DFT results

B19 VPt(001) slab, 19.0-Å-thick slab
functional: PBEsol
mean density of states in a window of roughly ±0.2 eV centred on EF: 1.093 states/eV per atom

YScIr (space group P-62m)
functional: r2SCAN
mean density of states in a window of roughly ±0.2 eV centred on EF: 1.219 states/eV per atom

Au6CuAl2 (space group Fmmm)
functional: HSEsol
mean density of states in a window of roughly ±0.2 eV centred on EF: 0.238 states/eV per atom

Mg3La4Ge(110) slab (space group P4/mmm), 11.1-Å-thick slab
functional: HSE12s
mean density of states in a window of roughly ±0.2 eV centred on EF: 0.711 states/eV per atom

Hf2As (space group P-62m)
functional: r2SCAN+SOC
mean density of states in a window of roughly ±0.2 eV centred on EF: 0.727 states/eV per atom

Cu2Te (space group Cmcm), sheet, 1 layer
functional: r2SCAN+D3(BJ)
mean density of states in a window of roughly ±0.2 eV centred on EF: 0.472 states/eV per atom

Ta2CN (space group P-6m2)
functional: HSE06
mean density of states in a window of roughly ±0.2 eV centred on EF: 0.392 states/eV per atom
average Fermi velocity: 5.537 10⁵ m/s

VMo6(10-11) slab (space group R-3m), 3.7-Å-thick slab
functional: LDA
mean density of states in a window of roughly ±0.2 eV centred on EF: 1.232 states/eV per atom

Ca4PdAu2Ag(11-20) slab (space group R-3m), 10.1-Å-thick slab
functional: HSE06
mean density of states in a window of roughly ±0.2 eV centred on EF: 0.458 states/eV per atom

Zr2PtGa2 (space group P4/mbm)
functional: LDA
mean density of states in a window of roughly ±0.2 eV centred on EF: 0.386 states/eV per atom

InSn2 (space group I4/mmm), (001) surface, 14.7 Å film
functional: WC
remark: doubtful
mean density of states in a window of roughly ±0.2 eV centred on EF: 0.625 states/eV per atom

BaIn2Ga(010) slab (space group Amm2), 7.6-Å-thick slab
functional: HSEsol
mean density of states in a window of roughly ±0.2 eV centred on EF: 0.525 states/eV per atom

CaGa3Al(100) slab (space group I4mm), 13.0-Å-thick slab
functional: r2SCAN+SOC
mean density of states in a window of roughly ±0.2 eV centred on EF: 0.281 states/eV per atom

BaHfP2 (space group R-3m)
functional: r2SCAN
mean density of states in a window of roughly ±0.2 eV centred on EF: 0.126 states/eV per atom

ordered Ta0.8Nb0.2Mo(110) slab (space group P4/mmm), 9.0-Å-thick slab
functional: r2SCAN+SOC
remark: doubtful
mean density of states in a window of roughly ±0.2 eV centred on EF: 0.731 states/eV per atom

Zn2InAl2(100) slab (space group I4/mmm), 9.9-Å-thick slab
functional: r2SCAN+SOC
remark: doubtful
mean density of states in a window of roughly ±0.2 eV centred on EF: 0.371 states/eV per atom